First-principles data

amorphous Ga₂O₃, Ga atom (bonded to 5 O at 1.91 to 2.14 Å), defect-free, quenched sample 5 by r2SCAN with semicore states (remark: such values missed their lab check; a learned potential made the glass) → C_Q(⁷¹Ga) 17.2 MHz
indium gallium oxide (amorphous, 1 In per 2 Ga), Ga atom (bonded to 4 O at 1.80 to 1.94 Å) (the lower in coupling of 2 such), defect-free, quenched sample 3 by r2SCAN with semicore states (remark: such values missed their lab check; a learned potential made the glass) → C_Q(⁷¹Ga) 24.4 MHz
gallium zinc oxide (amorphous, 1 Ga per 1 Zn), Ga atom (bonded to 5 O; 2.76 Å from the defect) at interstitial H (charge +1; as a hydroxyl; nearest metals Ga at 2.3 Å, Zn at 2.4 Å, Zn at 2.5 Å, Ga at 2.7 Å and Ga at 2.8 Å) by DFT (r2SCAN) (remark: such values missed their lab check; a learned potential made the glass) → C_Q(⁷¹Ga) -19.7 MHz, η_Q 0.15
amorphous Ga-Zn oxide (Ga:Zn = 5:1), Ga atom (bonded to 4 O at 1.83 to 1.91 Å), defect-free, quenched sample 3 by r2SCAN with semicore states (remark: such values missed their lab check; a learned potential made the glass) → C_Q(⁷¹Ga) 22.1 MHz